r²SCAN+D3(BJ) gives the (11-20) surface of ilmenite-type ZnGeO3 (space group R-3) (10.0 Å film) (remark: doubtful: the cells may differ in a second way, such as a distortion that only some of them made, so their differences needn't come from the stated change) a CBM depth below vacuum of 5.05 eV.